Calculations on Au1 Li2 P1 (P6₃/mmc) with PBEsol yield a lowest ω_opt(Γ) (< 0 if imaginary) of 28.67 cm-1.
With PBE, we obtain for CdHgS2 (P3m1) a lowest ω_opt(Γ) (< 0 if imaginary) of 35.08 cm-1.
With LDA, we obtain for a freestanding sheet of Bi1 Sb1 Te3 (ε_biax = +2% in plane) a lowest ω_opt(Γ) (< 0 if imaginary) of 44.48 cm-1.
Calculations on a freestanding sheet of Sb2 Te3 (ε_biax = -3% in plane) with MACE-MPA-0+D3(BJ) (machine-learned potential) yield a lowest ω_opt(Γ) (< 0 if imaginary) of 49.18 cm-1.
With PBEsol, we obtain for rock-salt TiC (Fm-3m) (+1.5% biaxial strain in the (001) plane) a lowest ω_opt(Γ) (< 0 if imaginary) of 499.8 cm-1.
Calculations on Ge1 Si1 (P2₁/m) (+2% biaxial strain in (001), no Poisson relaxation) with GFN1-xTB (tight binding) yield a lowest ω_opt(Γ) (< 0 if imaginary) of 73.17 cm-1.
With PBEsol, we obtain for SnO2 (P3221) a lowest ω_opt(Γ) (< 0 if imaginary) of 96.28 cm-1 and an average ε_∞ of 3.971. Experimentally, SnO2 (rutile, P42/mnm) has an electronic permittivity of 3.9.
With MACE-MPA-0 (machine-learned potential), we obtain for RhCoCuAl (F-43m) a lowest ω_opt(Γ) (< 0 if imaginary) of 173.7 cm-1.
Calculations on Cd1 Hg2 Te3 (P3m1) with SevenNet-0+D3(BJ) (machine-learned potential) yield a lowest ω_opt(Γ) (< 0 if imaginary) of 16.49 cm-1.
With SevenNet-0 (machine-learned potential), we obtain for Mg2 O6 Ti1 Zr1 (P4/mmm) a lowest ω_opt(Γ) (< 0 if imaginary) of -310.2 cm-1.
Calculations on O6 Pb2 Ti1 Zr1 (P4/mmm) with PBEsol yield a lowest ω_opt(Γ) (< 0 if imaginary) of -208.0 cm-1.
Calculations on Ge1 O8 Si1 Zn4 (P3m1) with rigid-ion Morse (force field) yield a lowest ω_opt(Γ) (< 0 if imaginary) of 48.56 cm-1.